Calculated properties

Compound, Symmetry, System, Functional, Remark, Result
Y4AuHg, P4/mmm, -, WC, -, density of states within about 0.2 eV of the Fermi level 1.713 states/eV per atom
CsAgCdS2, P2/c, -, PBEsol, doubtful: it relaxed to a cell whose proportions differ from the given one's by over 8%, formation energy -0.7 eV per atom
Ta2CoAl3, P63/mmc, -, LDA, -, density of states within about 0.4 eV of the Fermi level 0.696 states/eV per atom
MnPbSb2O8, Cmmm, fixed MnSnSb2O8 cell, r2SCAN, -, longitudinal speed of sound in a polycrystal 6.291 km/s; transverse speed of sound in a polycrystal 2.938 km/s; elastic Debye temperature 431.6 K